the reaction intermediate for oxidation of the Si-Ge bond in SiH<sub>2</sub>(OH)-GeH<sub>3</sub> (SiGe cluster) by aqueous H<sub>2</sub>SO<sub>5</sub> (3 further explicit waters, etchant at 1 mol/L, its parts already together, multistep oxidation; at this point: adduct) was studied in B3LYP-D4/C-PCM, where its Si-Ge distance (bond to the leaving group) equals 2.392 Å.
the first intermediate of F⁻ attack on the Si-Ge bond of the SiGe cluster model Si(GeH<sub>3</sub>)(OH)<sub>2</sub>-GeH<sub>3</sub> in aqueous solution (2 further explicit waters, etchant at 1 mol/L, associative path; at this point: adduct) was studied in B3LYP-D4/C-PCM, where its Si-Ge distance (bond to the leaving group) equals 2.423 Å, its Si-F distance (new bond) equals 1.765 Å and its angle between the new bond and the bond to the leaving group equals 87 degrees.
the transition state in the aqueous oxidation of the Si-Ge bond of SiH2(GeH3)-GeH3 (a cluster model of SiGe) by H2O2 (1 further explicit water, etchant at 1 mol/L, one-step oxidation; at this point: Si-O forms, Ge-O forms, Si-Ge breaks and O-O breaks) was studied in B3LYP-D4/C-PCM, where its Si-Ge distance (bond to the leaving group) equals 2.398 Å, its magnitude of the imaginary frequency equals 86 cm-1, its Si-O distance (forming bond) equals 2.250 Å and its angle between the forming bond and the bond to the leaving group equals 78 degrees.
Within B3LYP-D4/C-PCM, the third transition state in the aqueous cleavage of the Si-Ge bond of SiH(OH)2-GeH3 (a cluster model of SiGe) by HF2⁻ with NH4⁺ (3 further explicit waters, etchant at 1 mol/L, its parts already together, associative path; at this point: H transfer) is found to have a Si-Ge distance (bond to the leaving group) of 6.144 Å and a magnitude of the imaginary frequency of 983 cm-1.
Within B3LYP-D4/C-PCM, the third transition state in the aqueous cleavage of the Si-Ge bond of SiH<sub>2</sub>(OH)-GeH<sub>3</sub> (a cluster model of SiGe) by HF<sub>2</sub>⁻ with NH<sub>4</sub>⁺ (3 further explicit waters, etchant at 1 mol/L, its parts already together, associative path; at this point: 3 H transfers) is found to have a Si-Ge distance (bond to the leaving group) of 4.184 Å and a magnitude of the imaginary frequency of 1266 cm-1.
Within B3LYP-D4/C-PCM, TS2 for cleavage of the Si–Ge bond of the SiGe model cluster SiF<sub>3</sub>-Ge(SiH<sub>3</sub>)<sub>3</sub> by HF in water (3 further explicit waters, etchant at 1 mol/L, associative path; at this point: Si-Ge breaks) is found to have a Si-Ge distance (bond to the leaving group) of 3.246 Å and a magnitude of the imaginary frequency of 82 cm-1.
the second intermediate in the aqueous cleavage of the Si-Ge bond of Si(GeH3)3-GeH3 (a cluster model of SiGe) by OH⁻ with N(CH3)4⁺ (3 further explicit waters, etchant at 1 mol/L, its parts already together, associative path; at this point: with the bond broken and a new group on the center) was studied in B3LYP-D4/C-PCM, where its Si-Ge distance (bond to the leaving group) equals 4.274 Å, its Si-O distance (new bond) equals 1.677 Å and its angle between the new bond and the bond to the leaving group equals 43 degrees.